Simulation summary

When zinc blende AlN with B on 12.5% of the cation sites and Gd on 12.5% of the cation sites (stress-free, one quasi-random Al36B6Gd6N48 cell) is calculated with DFT (r2SCAN) (remark: not checked against measurements), the relative energy (wurtzite phase = 0) is 45.5 meV per formula unit.
When layered hexagonal phase of GaN containing zinc at 16.7% and tin at 16.7% of the cation sites, constrained to stay flat (stress-free, Ga32Zn8Sn8N48 SQS supercell, one configuration) is calculated with r2SCAN+rVV10 (remark: not checked against measurements), the relative energy (wurtzite phase = 0) is 388.5 meV per formula unit.
We ran HSE06 on r2SCAN+rVV10 geometries on zinc blende AlN with Be on 25% of the cation sites and Ti on 25% of the cation sites (stress-free, one quasi-random Al24Be12Ti12N48 cell) (remark: not checked against measurements) and found that its relative energy (wurtzite phase = 0) is 77.0 meV per formula unit.
When zinc blende Al0.67Sc0.33N co-doped with 4.17% Zn and 4.17% Hf on the cation sites (stress-free, Al28Sc16Hf2Zn2N48 SQS supercell, one configuration) is calculated with DFT (PBEsol) (remark: not checked against measurements), the relative energy (wurtzite phase = 0) is 110.1 meV per formula unit.
When zinc blende AlN with Ga on 8.33% of the cation sites and Lu on 8.33% of the cation sites (stress-free, one quasi-random Al40Ga4Lu4N48 cell) is calculated with r2SCAN+rVV10 (remark: not checked against measurements), the relative energy (wurtzite phase = 0) is 51.5 meV per formula unit.
When rock salt GaN with As on 2.08% of the anion sites (unstrained Ga48N47As supercell) is calculated with DFT-LDA (remark: the same calculation in r2SCAN+rVV10 missed its lab check), the relative energy (wurtzite phase = 0) is 903.2 meV per formula unit.
When zinc blende GaN co-doped with 25% Be and 25% Si on the cation sites (stress-free, Ga24Be12Si12N48 SQS supercell, one configuration) is calculated with DFT-LDA (remark: not checked against measurements), the relative energy (wurtzite phase = 0) is -16.4 meV per formula unit.
When layered hexagonal (held flat) Al0.67Sc0.33N with Ca on 4.17% of the cation sites and Hf on 4.17% of the cation sites (stress-free, one quasi-random Al28Sc16Hf2Ca2N48 cell) is calculated with HSE06 on r2SCAN+rVV10 geometries (remark: not checked against measurements), the relative energy (wurtzite phase = 0) is 56.5 meV per formula unit.
We ran DFT (PBEsol) on Ga/Gd co-doped rocksalt AlN with 12.5% Ga and 12.5% Gd on the cation sites (stress-free, Al36Ga6Gd6N48 SQS supercell, one configuration) (remark: the same calculation in r2SCAN+rVV10 missed its lab check) and found that its relative energy (wurtzite phase = 0) is 346.5 meV per formula unit.
When In/Y co-doped rocksalt AlN with 12.5% In and 12.5% Y on the cation sites (stress-free, Al36In6Y6N48 SQS supercell, one configuration) is calculated with DFT (r2SCAN) (remark: the same calculation in r2SCAN+rVV10 missed its lab check), the relative energy (wurtzite phase = 0) is 446.2 meV per formula unit.
We ran r2SCAN+rVV10 on Li/In co-doped rocksalt ZnO with 25% Li and 25% In on the cation sites (stress-free, Zn24Li12In12O48 SQS supercell, one configuration) (remark: this method missed its lab check) and found that its relative energy (wurtzite phase = 0) is -73.9 meV per formula unit.
We ran DFT-LDA on B1-phase ZnS with Mg occupying 25% of cation sites (stress-free, Zn36Mg12S48 SQS supercell, one configuration) (remark: the same calculation in r2SCAN+rVV10 missed its lab check) and found that its relative energy (wurtzite phase = 0) is 366.9 meV per formula unit.